unmodified ruthenium (0001), ordered monolayer of the carboxylic acid C9H18O2 (R-COOH → RCOO* + ½ H2, R = octyl), Γ = 3.97 molecules nm⁻², 1/cell; rev-vdW-DF2 (remark: this kind of calculation missed its lab check); d_SAM (top uncoated-surface atom to top adsorbate atom, excl. H): 9.7 Å
HfN (Fm-3m), Au migration by the vacancy mechanism, on Hf's site, paired with a vacancy of Hf; optB86b-vdW on r2SCAN geometries (remark: not checked against measurements; activation energies built on it missed their lab check); 3D migration barrier: 4.09 eV; energy of the highest solute–vacancy exchange transition state above the lowest-energy solute–vacancy pair: 4.09 eV
amorphous InGaZnO₄, Ga atom (bonded to 4 O; 3.90 Å from the defect) at an O vacancy (charge 0; the missing O was bonded to 1 In and 2 Zn; nearest metals Zn at 1.9 Å, In at 1.9 Å, Zn at 2.3 Å, Ga at 2.8 Å and Ga at 3.0 Å); DFT-r2SCAN (remark: such values missed their lab check; a learned potential made the glass); nuclear quadrupole coupling constant C_Q of ⁷¹Ga: 11.3 MHz; electric-field-gradient (EFG) asymmetry η: 0.36
β-Si₃N₄, complex formed by H at an interstitial site and the N vacancy, charge -3, Cs symmetry, local vibrational mode: the highest of 2, mainly a stretch of Si-H; DFT-r2SCAN (remark: the neighbours' giving way would lower it by roughly 1%); anharmonic fundamental frequency in the independent-mode approximation: 1705 1/cm; anharmonic first-overtone frequency: 3352 1/cm; anharmonically corrected fundamental band position after H-to-D exchange: 1236 1/cm; frequency ratio r = ω_H/ω_D including anharmonicity: 1.380; anharmonic frequency shift relative to the harmonic value: -3.6 %
bare NiSi(010), in the setting Pnma, whose b is the shortest axis, F atom (bonded to Si of the surface; one of 3 alike) of reacted ClF3 (split into Cl (on Si) and 3 × F (on Si)), coverage 0.89 per nm²; RPBE ΔSCF on r2SCAN+rVV10 geometries (remark: not checked against measurements; the thin slab distorts; the surface is metastable, as it has a lower form; other products may be lower); F 1s XPS chemical shift (work function of the adsorbate-free surface added) from the average of the chemically distinct F atoms bonded to Cl in gas-phase ClF₃: -3.67 eV
AlH(ads) on Al₃Ti(110) with Al termination; optB88-vdW//rev-vdW-DF2 (remark: the same calculation in rev-vdW-DF2 missed its lab check); formation energy from bulk Al and gaseous H₂: -0.21 eV
orthorhombic Ni₂Si (Pnma), F at an interstitial site; DFT-PBEsol (remark: not checked against measurements); relative formation energy of F (most stable site = 0) under extreme Ni-rich conditions, at which a native defect forms at no energy cost: 1.50 eV; relative formation energy of F (most stable site = 0) under extreme Si-rich conditions, at which a native defect forms at no energy cost: 1.89 eV; ΔE_f relative to the most stable F site (midpoint chemical potentials): 1.35 eV
adsorbed SiI₂ on Si-terminated tetragonal MoSi₂(112); detailed balance with unit sticking on optB88-vdW//rev-vdW-DF2 (remark: the same calculation in rev-vdW-DF2 missed its lab check on binding energies; a pose with a barely broken bond is lower; some starts fell apart, so it may be short-lived); log10 of the thermal desorption rate constant k_des in s⁻¹ at 200 °C: -6.8; log10 of the thermal desorption rate constant k_des in s⁻¹ at 300 °C: -2.6; log10 of the thermal desorption rate constant k_des in s⁻¹ at 400 °C: 0.3